Computed values

clean Ru(0001) vs. amorphous HfO2 with 6.7 OH/nm², initial uptake of (cyclopentadienyl)tris(dimethylamido)hafnium after the inhibitor benzaldehyde (100 Pa; a full layer wherever it stays), precursor supplied at 10 Pa / transition-state theory on r2SCAN+rVV10 (no better than guessing on published processes) (remark: this method missed its lab check on sticking probabilities; first steps on ideal surfaces, not a film's selectivity; one patch of a glass that a learned potential made; this approach missed its lab check on selectivity; uptake on Ru(0001) may be too high) / log10 of the uptake rate on Ru(0001) over that on HfO2 (150 °C): -12.8 / log10 of the uptake rate on Ru(0001) over that on HfO2 (250 °C): -12.5 / log10 of the uptake rate on Ru(0001) over that on HfO2 (350 °C): -12.2